1. gas-phase dissociative electron attachment e⁻ + SbEtCl2 → SbCl2 + C2H5⁻: ωB97M-V//ωB97X-D3(BJ) (remark: not checked against measurements) thermochemical onset at 0 K 2.64 eV
2. rutile TiO2, magnesium interstitial (Mg_i): r²SCAN (remark: a lower state may be missing) N_unpaired (q = +2) 0.0, N_unpaired (q = +1) 1